Calculated properties

| Compound | Functional | Shortest nearest-neighbour distance across the interface [Å] |
|---|---|---|
| cubic MgAl₂O₄ (100)/hexagonal CuAlO₂ (101̄0) interface | r2SCAN+rVV10 | 1.81 |